| formula | space group | method | remark | formation energy from the elements [eV per atom] |
|---|---|---|---|---|
| SmAuBi2 | P4/nmm | DFT-PBEsol | - | -0.6 |
| Pt2PdTe3Se3 | P31m | PET-OMat-S (machine-learned potential) | doubtful: it includes the strain energy of another functional's geometry | -0.4 |